Calculated properties

With r²SCAN+rVV10, we obtain for a free-standing (210) film of 7 cation layers cut from antipolar orthorhombic (Pbca) ZrO2 (indexed on a 10.1 × 5.3 × 5.1 Å cell, bare) (remark: not checked against measurements) an effective coordination number in cation layer 7 (counted from the face with the higher vacuum level) of 5.3.
Calculations on a freestanding (001)-oriented Hf0.5Zr0.5O2 thin film 12 cation layers thick, cut from the ferroelectric orthorhombic Pca2_1 phase (P along c, Hf and Zr ordered on alternate planes, F⁻ adsorption on the positive side and F-for-O substitution on the negative side, 1 of each per 26 Å²) with r²SCAN+rVV10 (remark: not checked against measurements) yield an effective coordination number in cation layer 7 (counted from the polarization's positive face) of 6.8, an effective coordination number in cation layer 8 (counted from the polarization's positive face) of 6.8, an effective coordination number in cation layer 9 (counted from the polarization's positive face) of 6.8, an effective coordination number in cation layer 10 (counted from the polarization's positive face) of 6.8, an effective coordination number in cation layer 11 (counted from the polarization's positive face) of 6.7 and an effective coordination number in cation layer 12 (counted from the polarization's positive face) of 5.8.
With r²SCAN+rVV10, we obtain for a freestanding (001)-oriented HfO2 thin film 8 cation layers thick, cut from the ferroelectric orthorhombic Pca2_1 phase (c-axis polarization, per 26 Å² cell: 1 extra OH⁻ on the positive side, 1 extra H⁺ on the negative side) (remark: not checked against measurements) an effective coordination number in cation layer 7 (counted from the polarization's positive face) of 6.7 and an effective coordination number in cation layer 8 (counted from the polarization's positive face) of 5.8.